DFT results

With SOGGA11, we obtain for CaAgGaSe₂S [No. 1] a hole effective mass m_h* harmonically averaged over directions of 1.168 m_0.
Calculations on ordered ZnSe₀.₂₅S₀.₅Te₀.₂₅ [No. 25] with rVV10 (remark: doubtful) yield a hole effective mass m_h* harmonically averaged over directions of 0.335 m_0.
With PBEsol, we obtain for Cd6S2Te3Se [P1] a hole effective mass m_h* harmonically averaged over directions of 0.166 m_0, a Hill shear modulus of 15.33 GPa, a Hill Young's modulus E_H of 41.60 GPa, a Poisson's ratio (Voigt–Reuss–Hill average) of 0.357 and a v_L (polycrystal) of 3.512 km s⁻¹.
Calculations on ordered Al₀.₅In₀.₅As₀.₂₅Sb₀.₇₅ [No. 5] with r2SCAN yield a hole effective mass m_h* harmonically averaged over directions of 0.134 m_0, a maximum phonon frequency at Γ (simulation cell) of 327.0 cm⁻¹ and a ΔE_mix vs. I-42m In₄AsSb₃ and I-42m Al₄AsSb₃ of 0.705 meV atom⁻¹.
With optB88-vdW, we obtain for ordered In₀.₆Ga₀.₂Al₀.₂P [No. 44] a hole effective mass m_h* harmonically averaged over directions of 0.185 m_0.
With r2SCAN, we obtain for RaCd₂P₂ [No. 164] a hole effective mass m_h* harmonically averaged over directions of 0.191 m_0.
With r2SCAN, we obtain for HgN2 [C2/m] a hole effective mass m_h* harmonically averaged over directions of 0.537 m_0.
With optB88-vdW, we obtain for Rb₅NaH₆ [No. 189] a hole effective mass m_h* harmonically averaged over directions of 1.740 m_0 and a ΔE_mix vs. P63/mmc NaH and P63/mmc RbH of 22.38 meV atom⁻¹.